Calculated properties

Within transition-state theory on optB88-vdW//r2SCAN+rVV10 (no better than guessing on published processes), the initial uptake of bis(cyclopentadienyl)dihydridomolybdenum after the inhibitor (dimethylamino)trimethylsilane (100 Pa; a full layer wherever it stays) on bare Mo(110) versus amorphous Si3N4 with surface densities of 4.3 nm⁻² NH2 and 4.3 nm⁻² NH (precursor pressure at the surface 10 Pa) (remark: r2SCAN+rVV10 missed its lab check on sticking probabilities; first steps on ideal surfaces, not a film's selectivity; one patch of a glass that a learned potential made; the slab has a lower form; this approach missed its lab check on selectivity; uptake on Mo(110) is rough) is found to have a log10 of the relative uptake rate on Mo(110) versus Si3N4 at 150 °C of 13.1, a log10 of the relative uptake rate on Mo(110) versus Si3N4 at 250 °C of 10.7 and a log10 of the relative uptake rate on Mo(110) versus Si3N4 at 350 °C of 9.1.